{"formula": "Ag6ZrSnSe8", "sg": "#38", "xc": "LDA", "remark": "doubtful: it includes the strain energy of another functional's geometry", "energy of mixing from Ag3SnSe4 and Ag3ZrSe4 in the I-42m structure [meV/atom]": 3.992}